DFT results

## Li₂AgSb (Cmcm), +2.4% biaxial strain in the (001) plane, other dimensions held
PBE results
avg. NN distance rNN: 2.822 angstrom
minimum distance from Sb to its nearest neighbors: 2.750 angstrom
longest center-to-vertex distance in the Sb coordination polyhedron: 3.155 angstrom